Computed values

C34H42N6NiS4 (space group P-1), at 3 GPa by rVV10 (remark: doubtful: the cell isn't fully relaxed) → softest optical mode frequency at q = 0 (negative if unstable) 28.88 cm^-1
Cu<sub>3</sub>AgCo<sub>3</sub> (space group No. 44) by PET-OMat-S (machine-learned potential) → softest optical mode frequency at q = 0 (negative if unstable) 69.33 cm^-1
Rb<sub>2</sub>Se<sub>5</sub> (space group No. 12) by WC → softest optical mode frequency at q = 0 (negative if unstable) 49.21 cm^-1
ZrHf<sub>5</sub>Se<sub>3</sub> (space group No. 146) by MACE-MPA-0 (machine-learned potential) → softest optical mode frequency at q = 0 (negative if unstable) 71.17 cm^-1
C5H4N2O3S2 (space group P-1), at 1.5 GPa by rVV10 → softest optical mode frequency at q = 0 (negative if unstable) 71.70 cm^-1
TiCoSi (space group F-43m) by SevenNet-l3i5 (machine-learned potential) → softest optical mode frequency at q = 0 (negative if unstable) 265.4 cm^-1
HgAsP (space group No. 160) by GGA-PBEsol → softest optical mode frequency at q = 0 (negative if unstable) 19.60 cm^-1
In<sub>2</sub>AsSb<sub>2</sub>P<sub>5</sub> (space group No. 119) by r²SCAN → softest optical mode frequency at q = 0 (negative if unstable) 31.22 cm^-1
Mn2Fe5Ni (space group Imm2) by MEAM (force field) → softest optical mode frequency at q = 0 (negative if unstable) 77.49 cm^-1
C<sub>4</sub>H<sub>5</sub>BrN<sub>2</sub>O (space group No. 2), at a pressure of 3 GPa by rVV10 → softest optical mode frequency at q = 0 (negative if unstable) -58.51 cm^-1
Al<sub>3</sub>ScBN<sub>5</sub> (space group No. 8) by PET-OMat-S (machine-learned potential) → softest optical mode frequency at q = 0 (negative if unstable) -250.4 cm^-1
IrNi<sub>2</sub>Mn<sub>3</sub>Si<sub>6</sub> (space group No. 12) by GGA-PBEsol → softest optical mode frequency at q = 0 (negative if unstable) 110.4 cm^-1
FeMnCeGe<sub>2</sub> (space group No. 119) by MACE-MPA-0 (machine-learned potential) → softest optical mode frequency at q = 0 (negative if unstable) 94.50 cm^-1
Zn<sub>8</sub>Sc<sub>3</sub>Hf (space group No. 156) by MACE-MPA-0 (machine-learned potential) → softest optical mode frequency at q = 0 (negative if unstable) 65.89 cm^-1
Au3Ag4In2 (space group C2/m) by r²SCAN → softest optical mode frequency at q = 0 (negative if unstable) 47.06 cm^-1
K<sub>2</sub>ZrF<sub>6</sub> (dipotassium hexafluorozirconate) (space group No. 189) by GGA-PBEsol → softest optical mode frequency at q = 0 (negative if unstable) 76.31 cm^-1
TlLiKSb (space group No. 160) by PBEsol+D3(BJ) → softest optical mode frequency at q = 0 (negative if unstable) 90.76 cm^-1
SnGe<sub>3</sub>C<sub>6</sub> (space group No. 119) by PET-OMAD-S (machine-learned potential) → softest optical mode frequency at q = 0 (negative if unstable) 90.81 cm^-1
ReW3O12 (space group Im-3m) by GGA-PBEsol → softest optical mode frequency at q = 0 (negative if unstable) -61.01 cm^-1
Cu<sub>3</sub>Al<sub>2</sub>Ni (space group No. 47) by GGA-PBEsol → softest optical mode frequency at q = 0 (negative if unstable) 134.8 cm^-1
Al<sub>5</sub>PtCo<sub>2</sub>Ni<sub>2</sub> (space group No. 12) by PET-OMat-S (machine-learned potential) → softest optical mode frequency at q = 0 (negative if unstable) 92.62 cm^-1
Al<sub>2</sub>CuPt<sub>2</sub>CoTi<sub>2</sub> (space group No. 115) by PET-OMat-S (machine-learned potential) (remark: not the ground state) → softest optical mode frequency at q = 0 (negative if unstable) 42.03 cm^-1
TiRu<sub>4</sub>Nb<sub>3</sub> (space group No. 139) by GGA-PBEsol → softest optical mode frequency at q = 0 (negative if unstable) 105.6 cm^-1
Pt<sub>14</sub>VNb (space group No. 2) by SevenNet-0 (machine-learned potential) → softest optical mode frequency at q = 0 (negative if unstable) 48.14 cm^-1
Al<sub>2</sub>Mn<sub>3</sub>Si (space group No. 65) by GGA-PBEsol → softest optical mode frequency at q = 0 (negative if unstable) 202.0 cm^-1
AlFe<sub>2</sub>Sc<sub>2</sub> (space group No. 71) by GGA-PBEsol → softest optical mode frequency at q = 0 (negative if unstable) 167.6 cm^-1
Hf<sub>5</sub>CN<sub>4</sub> (space group No. 166) by MACE-MPA-0 (machine-learned potential) → softest optical mode frequency at q = 0 (negative if unstable) 70.55 cm^-1
MgGe<sub>2</sub>O<sub>5</sub> (space group No. 63) by rigid-ion Morse (force field) → softest optical mode frequency at q = 0 (negative if unstable) 104.4 cm^-1
Fe3MnNi12 (space group P4/mmm) by GGA-PBEsol → softest optical mode frequency at q = 0 (negative if unstable) 91.55 cm^-1
Hf<sub>2</sub>VTiS<sub>8</sub> (space group No. 164) by rVV10 → softest optical mode frequency at q = 0 (negative if unstable) -156.5 cm^-1
PbAu<sub>2</sub>Gd (space group No. 225) by PET-OMat-S (machine-learned potential) → softest optical mode frequency at q = 0 (negative if unstable) 66.64 cm^-1
Mg<sub>2</sub>SbP<sub>3</sub> (space group No. 36) by PET-OMat-S+D3(BJ) (machine-learned potential) → softest optical mode frequency at q = 0 (negative if unstable) 54.61 cm^-1